When Co substituting for Ti in tetragonal SrTiO3 (I4/mcm, no. 140) (charge 0, spin 1/2, about C1 symmetry, nucleus: Ti with 6 O at 1.89 to 2.04 Å, 3.89 Å from the atom with the most spin) is calculated with r2SCAN on HSE06 geometries (remark: hardly checked against measurements for such a metal; some of the distortion may be the host's own; in a test radical the isotropic part was over 25% off the all-electron value), the ⁴⁷Ti isotropic hyperfine coupling constant is 1.29 MHz and the ⁴⁷Ti anisotropic hyperfine coupling b (A∥ = a + 2b) is 0.31 MHz.
When Ru on Ti's site in rutile TiO2 (P42/mnm) (charge +1, spin 3/2, about D2h symmetry, nucleus: Ti with 6 O at 1.93 to 2.02 Å, 3.59 Å from the atom with the most spin, mean of 4 alike) is calculated with r2SCAN on HSE06 geometries (remark: hardly checked against measurements for such a metal; in a test radical the isotropic part was over 25% off the all-electron value), the ⁴⁷Ti isotropic hyperfine coupling constant is -0.91 MHz and the ⁴⁷Ti anisotropic hyperfine coupling b (A∥ = a + 2b) is -0.18 MHz.
We ran HSE on P on C's site next to Ti on Si's site in 4H-SiC (P63mc) (4H polytype, charge 0, spin 1/2, on the quasi-cubic site of C and the quasi-cubic site of Si, about Cs symmetry, nucleus: Ti with 4 C at 1.97 to 2.40 Å, 1 P at 2.36 Å and 1 Si at 2.63 Å, part of the defect and with the most spin) (remark: transition-metal guests' couplings missed their lab check; not fully relaxed; much of the isotropic part may be the PAW potential's error; the orbital term is left out, and may be large) and found that its ⁴⁷Ti isotropic hyperfine coupling constant is 29.3 MHz.
We ran HSE on Ti substituting for Hf adjacent to Zr substituting for Hf in HfO2 (Pca2_1, no. 29) (charge -2, spin 1, about C1 symmetry, nucleus: Ti with 7 O at 2.15 to 2.40 Å, part of the defect and with the most spin) (remark: transition-metal guests' couplings missed their lab check; much of the isotropic part may be the PAW potential's error; the electron may be partly the host's own; the orbital term is left out, and may be large) and found that its ⁴⁷Ti isotropic hyperfine coupling constant is 41.9 MHz.
We ran DD-PBE0 on HSE06 geometries on Ti on Zr's site next to a vacancy of O in monoclinic ZrO2 (P21/c) (charge -1, spin 1/2, on the O site with 3 Zr at a mean 2.09 Å, about C1 symmetry, nucleus: Ti with 6 O at 2.04 to 2.40 Å, part of the defect and with the most spin) (remark: transition-metal guests' couplings missed their lab check; much of the isotropic part may be the PAW potential's error; the orbital term is left out, and may be large) and found that its ⁴⁷Ti isotropic hyperfine coupling constant is 23.9 MHz.
We ran PBEsol on HSE06 geometries on Li on Al's site next to Ti on Al's site in wurtzite AlN (P63mc) (charge +1, spin 1, about C1 symmetry, nucleus: Ti with 4 N at 1.84 to 1.94 Å, part of the defect, 5.0 Å from the atom with the most spin) (remark: transition-metal guests' couplings missed their lab check; the ground state is unsure) and found that its ⁴⁷Ti isotropic hyperfine coupling constant is -0.36 MHz and its ⁴⁷Ti anisotropic hyperfine coupling b (A∥ = a + 2b) is 0.08 MHz.